Calculated properties

DFT-PBE run on wurtzite InN finished: theoretical density = 6.647 g/cc, average nearest-neighbor distance ⟨dNN⟩ = 2.184 Å, lattice parameter along the a axis = 3.583 Å, cell parameter along the c axis = 5.791 Å, average N-site bond length (4 nearest neighbors) = 2.187 Å [expt.: density = 6.88 g/cm³ (hexagonal, 298 K), a = 3.545, c = 5.703 Å (wurtzite, 298 K)]